{"formula": "Mg6Pt2Ag", "sg": "#164", "xc": "HSE06", "formation energy from the elements [eV/atom]": -0.53}
{"formula": "Sc4IrCoPd2", "sg": "R-3m", "xc": "vdW-DF2", "remark": "doubtful: it includes the strain energy of another functional's geometry", "formation energy from the elements [eV/atom]": -0.80}
{"formula": "YNiZn4", "sg": "#216", "xc": "MACE-MPA-0 (machine-learned potential)", "formation energy from the elements [eV/atom]": -0.19}
{"formula": "Ga6AsSb5", "sg": "#146", "xc": "PET-OMAD-S (machine-learned potential)", "formation energy from the elements [eV/atom]": -0.14}
{"formula": "MnCo2In3", "sg": "P4/mmm", "xc": "rVV10", "remark": "doubtful: it includes the strain energy of another functional's geometry", "formation energy from the elements [eV/atom]": 0.22}
{"formula": "Bi6SeTe8", "sg": "P3m1", "xc": "SevenNet-l3i5 (machine-learned potential)", "remark": "doubtful: it includes the strain energy of another functional's geometry", "formation energy from the elements [eV/atom]": -0.26}
{"formula": "CsLuCdTe3", "sg": "Cmcm", "xc": "r²SCAN", "formation energy from the elements [eV/atom]": -1.25}
{"formula": "Ti3Pb", "sg": "#139", "xc": "PET-OMAD-S (machine-learned potential)", "formation energy from the elements [eV/atom]": -0.12}
{"formula": "Cd2Mg4S3Se3", "sg": "#156", "xc": "HSE06", "formation energy from the elements [eV/atom]": -1.23}
{"formula": "SrAuBi", "sg": "#187", "xc": "r²SCAN+SOC", "remark": "doubtful: it includes the strain energy of another functional's geometry", "formation energy from the elements [eV/atom]": -0.78}
{"formula": "Sc2In2GaN5", "sg": "#166", "xc": "PET-OMat-S (machine-learned potential)", "formation energy from the elements [eV/atom]": -0.65}
{"formula": "Pb2HgS3", "sg": "#139", "xc": "MACE-MPA-0 (machine-learned potential)", "formation energy from the elements [eV/atom]": -0.34}